Compound & Symmetry & Functional & Bulk elastic modulus [GPa] \\
\hline
IrPtNiAl3 & P4mm & PET-OMat-S (machine-learned potential) & 186 \\